Computed values

trigonal Al3PNSb in P3m1 by PBE => density of electronic states g(E) within roughly 0.2 eV on either side of the Fermi level 0.289 states/eV per atom, G_VRH 23.58 GPa, aggregate Young's modulus Y (VRH) 63.62 GPa, c11 88.18 GPa, c12 46.46 GPa, c13 57.67 GPa
Y3Ni6Si2 in Im-3m, -1.2% uniaxial strain along [111] by PBE => atomic volume 15.3 A^3/atom
orthorhombic GeZr2SiO8 in Cmm2, constrained to the HfZr2SiO8 lattice by PBE+U => effective mass of electrons 0.57 mₑ
monoclinic Cd2Sn4S3Se3 in P2/m by MACE-MPA-0 (machine-learned potential) (remark: without LO-TO splitting) => highest optical phonon frequency at Γ 193 cm-1
rhombohedral Co2PtNi2 in R3m, +2.4% (0001) biaxial strain by EAM (force field) => atomic volume 12.1 A^3/atom
GeSi2N4 in Pm, +1.6% uniaxial strain along [001], other dimensions held by HSE06@PBE => calculated minimum direct energy gap 5.171 eV
orthorhombic BaFe2S3 in Cmcm, under +4.5% shear between [100] and [001] by PBEsol => density of electronic states g(E) within roughly 0.4 eV on either side of the Fermi level 0.608 states/eV per atom, strain energy E_s 5.371 meV atom⁻¹, shearing stress (τ) 2.017 GPa
rhombohedral AgCoO2 in R-3m, under +4.5% shear between [0001] and [11-20] by PBE (remark: without LO-TO splitting) => highest optical phonon frequency at Γ 610 cm-1
rhombohedral PbSiAs2 in R3m by vdW-DF (remark: doubtful: it includes the strain energy of another functional's geometry) => enthalpy of formation 0.13 eV atom⁻¹
trigonal PtSSe in P-3m1, P-3m1 ordering, 12% unlike pairs by LDA (remark: doubtful: it includes the strain energy of another functional's geometry) => enthalpy of formation -0.50 eV atom⁻¹
NbCl2Br2 in Cm by PBE+D3(BJ) => effective mass of electrons 1.69 mₑ
zinc-blende AlP in F-43m, +3% [001] uniaxial strain, lateral dimensions fixed by GW (G0W0@PBE) => calculated minimum direct energy gap 3.824 eV; vs experiment: unstrained AlP (F-43m): smallest direct gap 3.6 eV (298 K)